Simulation summary

LaYCu2Ge2 in No. 164 | r²SCAN | volume per atom: 20.5 Å^3/atom
Mn4SeS3 in No. 156 | r²SCAN | volume per atom: 22.2 Å^3/atom